DFT results

## Au5Sn (space group R32), +1.5% biaxial strain in the (0001) plane, other dimensions held
LAK results
N(E) within ~0.2 eV of EF: 0.279 states/eV per atom

## WVC2 (space group Pmm2)
r²SCAN results
cell volume per atom: 9.9 Å3/atom

## ZrO2 (space group P42/nmc), under uniaxial strain of +1.6% in the [100] direction
PBEsol results
lowest ω_opt(Γ) (< 0 if imaginary): 70.54 cm^-1
average ε∞: 5.599
static refractive index n(0) averaged over directions: 2.366
experimental value: ZrO2 (tetragonal, P42/nmc): refractive index 2.05 (film, visible region, approximate); unstrained ZrO2 (tetragonal, P42/nmc): electronic permittivity 4.9 (average over directions)

## BaTi2HfO6 (space group P4/mmm)
HSEsol results
calculated band gap: 0.00 eV

## HfCo5NiGe6 (space group Cmm2), +2.25% uniaxial strain along [100]
PBEsol results
calculated band gap: 0.00 eV

## In2VPO8 (space group Amm2), +3.6% biaxial strain in the (001) plane
MS2 results
orientationally averaged effective hole mass (harmonic average): 1.619 m₀

## Na2MnCoAs2 (space group P-4m2), ε_biax = -0.8% in the (110) plane
WC results
remark: doubtful
magnetization M: 0.27 μ_B/atom

## ZrSn3S8 (space group R-3m), ε_biax = +0.75% in the (0001) plane
PBE results
out-of-plane strain normal to (0001): -0.342 %